## Mn5B3 (001) in I4/mcm
r2SCAN meta-GGA results
work function: 4.60 eV

## Cr6O11 (110) in P-1
r2SCAN meta-GGA results
work function: 5.71 eV

## Y3Ag (120) in Pnma
r2SCAN meta-GGA results
work function: 2.97 eV

## Pd4InSi (010) in Pmc2_1
r2SCAN meta-GGA results
work function: 4.37 eV

## MnCo2Al4 (11-20) in R-3m
r2SCAN meta-GGA results
work function: 4.67 eV

## Ti9O2N4 (11-23) in P-3c1
r2SCAN meta-GGA results
work function: 3.95 eV

## Sc3Ni3Ga in Cmcm, (113) surface, no spin
r2SCAN meta-GGA results
work function: 4.05 eV

## HfVGe (110) in I4/mmm
r2SCAN meta-GGA results
work function: 4.07 eV

## YAu3Ga2 in Pnma, (011) surface
r2SCAN meta-GGA results
work function: 3.60 eV

## Sc3Ni3Al (021) in Cmcm, nonmagnetic calculation
r2SCAN meta-GGA results
work function: 3.20 eV

## Zr2TaC2 in C2/c, (10-1) surface
r2SCAN meta-GGA results
work function: 3.51 eV

## Ti5TaOs4 (11-23) in R-3m
r2SCAN meta-GGA results
work function: 4.03 eV

## Ni2Ga (21-31) in P6_3/mmc, nonmagnetic calculation
r2SCAN meta-GGA results
work function: 4.72 eV

## hexagonal Mn3Ge (10-10)
r2SCAN meta-GGA results
work function: 4.21 eV

## Tl-1201 (TlSr2CuO5) in P4/mmm, (111) slab
r2SCAN meta-GGA results
work function: 4.20 eV

## Sn5Se6 (40-1) in C2/m
r²SCAN+rVV10 results
work function: 4.71 eV

## Heusler Fe2MnAl (210) in Fm-3m
r2SCAN meta-GGA results
work function: 4.31 eV

## YPtCu (130) in Cmcm
r2SCAN meta-GGA results
work function: 3.52 eV

## Ti5O2 in C2/c, (112) surface
r2SCAN meta-GGA results
work function: 3.87 eV

## TmNiSn (101) in Pnma, nonmagnetic calculation
r2SCAN meta-GGA results
work function: 3.38 eV

## Y5AlSe4 (310) in I4/m
r2SCAN meta-GGA results
work function: 3.05 eV

## Ti3NiO in Cmcm, (130) surface, no spin
DFT (PBEsol) results
work function: 3.86 eV

## Ba3V2O7 (001) in I4/mmm
r2SCAN meta-GGA results
work function: 1.24 eV

## Sc2FeRu2Rh3B2 (101) in Pbam
r2SCAN meta-GGA results
work function: 3.73 eV

## Cu2HgSe2S (110) in Cmc2_1
r2SCAN meta-GGA results
work function: 5.67 eV

## Mn3Ga4 (010) in C2/m
r2SCAN meta-GGA results
work function: 4.40 eV

## Hf3Zr2Ni2 (100) in Cmmm, nonmagnetic calculation
r2SCAN meta-GGA results
work function: 3.89 eV

## alpha-Ta2C (01-11)
r2SCAN meta-GGA results
work function: 4.46 eV

## ordered CuTe0.5S0.5 (100) in Pca2_1
r2SCAN meta-GGA results
work function: 4.57 eV

## Ti4CN2 (130) in Cmcm
r2SCAN meta-GGA results
work function: 3.38 eV

## Heusler Co2NbAl in Fm-3m, (110) surface
r2SCAN meta-GGA results
work function: 4.45 eV

## Sc2GaAs (010) in Cmcm
r2SCAN meta-GGA results
work function: 4.07 eV